formula; expt.; theory; lattice constant a [Å]; density [g/cm³]; mean distance to the nearest neighbour [Å]
L12 TaRh3; a = 3.86 Å (L1_2); DFT-r2SCAN; 3.869; 14.04; 2.736